DFT results

Q: What does r²SCAN give for TiSn2O6 (Cm)?
A: The volume per atom is 12 A^3/atom.

Q: What does r²SCAN+rVV10 give for Rb3Ta2NCl10 (I4/mmm)?
A: The volume per atom is 28 A^3/atom.